Computed values

Mo2(ClF6)(PF6)F12 (Fm-3m)
functional: optB86b-vdW
volumetric mass density: 2.47 g/cm3
ΔE vs. competing phases: 48 meV atom⁻¹

AlP (P6cc)
functional: r2SCAN meta-GGA
volumetric mass density: 1.90 g/cm3
atomisation energy per atom: 4.09 eV per atom
experiment: AlP (cubic, F-43m): density 2.4 g/cm³ (300 K); AlP (zincblende, F-43m): cohesive energy 198 kcal/mol

Ta2S3 (P63/mmc)
functional: r2SCAN meta-GGA
volumetric mass density: 8.34 g/cm3
atomisation energy per atom: 6.03 eV per atom
electronic DOS g(EF): 0.159 per eV per atom

Hf₃Be₅Tl (R-3m)
functional: r²SCAN+rVV10
volumetric mass density: 9.64 g/cm3
ΔE vs. competing phases: 92 meV atom⁻¹
atomisation energy per atom: 4.78 eV per atom
electronic DOS g(EF): 0.46 per eV per atom

Ti₂CN (R-3m)
functional: DFT (PBEsol)
volumetric mass density: 5.27 g/cm3
ΔE vs. competing phases: 7 meV atom⁻¹
electronic DOS g(EF): 0.33 per eV per atom

CaOs₂B₂ (Fddd)
functional: r2SCAN meta-GGA
volumetric mass density: 9.99 g/cm3
ΔE vs. competing phases: 50 meV atom⁻¹
atomisation energy per atom: 6.44 eV per atom
electronic DOS g(EF): 0.53 per eV per atom

Na3Li(C2O4)2 (P-1)
functional: r²SCAN+rVV10
volumetric mass density: 2.41 g/cm3
ΔE vs. competing phases: 39 meV atom⁻¹
atomisation energy per atom: 5.35 eV per atom

K₄MgS₃ (P-1)
functional: r²SCAN+rVV10
volumetric mass density: 2.14 g/cm3
ΔE vs. competing phases: 32 meV atom⁻¹
atomisation energy per atom: 3.26 eV per atom

OsTeSe (P2₁3)
functional: r²SCAN+rVV10
volumetric mass density: 11.08 g/cm3
ΔE vs. competing phases: 20 meV atom⁻¹
atomisation energy per atom: 4.80 eV per atom

HfPdGe (F-43m)
functional: r2SCAN meta-GGA
volumetric mass density: 10.46 g/cm3
ΔE vs. competing phases: 82 meV atom⁻¹
atomisation energy per atom: 5.56 eV per atom

perovskite BaZrS₃
functional: r²SCAN+rVV10
volumetric mass density: 4.34 g/cm3
ΔE vs. competing phases: -32 meV atom⁻¹
atomisation energy per atom: 5.65 eV per atom

Y₂ThNi₂ (Pnnm)
functional: r2SCAN meta-GGA
volumetric mass density: 7.51 g/cm3
ΔE vs. competing phases: 14 meV atom⁻¹
atomisation energy per atom: 5.01 eV per atom
electronic DOS g(EF): 0.88 per eV per atom

Ti₇In₂Ga₂B₈ (Pmn2₁)
functional: DFT (PBEsol)
volumetric mass density: 5.74 g/cm3
ΔE vs. competing phases: 33 meV atom⁻¹
electronic DOS g(EF): 0.32 per eV per atom

Na2SeS (P-6m2)
functional: r²SCAN+rVV10
volumetric mass density: 2.84 g/cm3
ΔE vs. competing phases: 7 meV atom⁻¹
atomisation energy per atom: 3.01 eV per atom

Na₂Ca₆Mn₈Si₁₅H₃O₄₂(BO₃) (P1)
functional: r²SCAN+U
volumetric mass density: 3.39 g/cm3
ΔE vs. competing phases: 35 meV atom⁻¹

MnSn₃O₈ (Pmmm)
functional: r²SCAN+rVV10
volumetric mass density: 6.60 g/cm3
ΔE vs. competing phases: 49 meV atom⁻¹
atomisation energy per atom: 4.99 eV per atom